When cleavage of hydrogen from surface-bound CHCHNH2, with CHCHNH and H both staying adsorbed, on Ni2Al3(10-11) terminated by aluminum is calculated with optB88-vdW//rev-vdW-DF2 (remark: the same calculation in rev-vdW-DF2 missed its lab check), the Ea from the adsorbed reactant is 0.91 eV. We ran HSE06 on V_N near the Si3N4/Si(001) interface (d = 0.5 Å into Si from interface 2, 3 bonded Si neighbours) (remark: one site in one model; the carrier is trapped on other atoms nearby; its rebonding leaves an atom further out short of a bond; not converged with the cell's size; this method missed its lab check) and found that its Et − Ev (0/-1), Si is 0.43 eV, its distance of the (0/-1) trap level below EC of Si is 0.70 eV, its 0/-1 trap level above the valence band edge of amorphous Si3N4 is 1.86 eV and its depth of the (0/-1) defect level below the conduction band edge of amorphous Si3N4 is 2.58 eV. When a three-N-backbonded Si dangling bond plus NH2 near the interface between Si3N4 and the polar faces of Al0.25Ga0.75N (Al0.25Ga0.75N(000-1)/a-Si3N4, N face, interface 2, distance 1.0 Å into a-Si3N4) is calculated with r²SCAN (remark: one site in one model; the site was built around H, so may be tight; a lower structure may be missing; not checked against measurements), the ΔE_rxn for passivation against N2 and H2 molecules at a mid-gap EF of Al0.25Ga0.75N (negative exothermic) is -1.69 eV and the ΔE_pass for NH3 → 1/2 H2 passivation (exothermic < 0), EF at midgap of Al0.25Ga0.75N is -0.70 eV. When an ordered alloy formed by replacing 1 out of every 16 Ru atoms with Al in Ru (space group P6_3/mmc) (Ru15Al (P-6m2), uncharged cell, stretched in the [0001] direction with all other strains free to relax) is calculated with r²SCAN (remark: run without spin, though a magnetic state lies lower at the highest stress), the deformation energy ΔE at 1% strain in tension is 2.0 meV per atom, the deformation energy ΔE at 2.5% strain in tension is 12.4 meV per atom, the deformation energy ΔE at 5% strain in tension is 47.3 meV per atom, the deformation energy ΔE at 7.5% strain in tension is 99.8 meV per atom, the deformation energy ΔE at 10% strain in tension is 164.1 meV per atom and the deformation energy ΔE at 12.5% strain in tension is 232.2 meV per atom.